Computed values

We ran LAK on tetragonal TaNbCr₄ (space group I4̄m2) and found that its calculated band gap E_g is 0.00 eV.
When an orthorhombic Sr₂MgBi₂(110) slab (space group Cmc2₁) (14.1 Å film) is calculated with HISS, the calculated band gap E_g is 0.99 eV.
We ran hybrid DFT (HSE06) on tetragonal Ca₅Au₄Ge (space group P4/mmm) and found that its calculated band gap E_g is 0.00 eV.
We ran r2SCAN+SOC on orthorhombic SrZnGa₂ (space group Cmcm) and found that its calculated band gap E_g is 0.00 eV.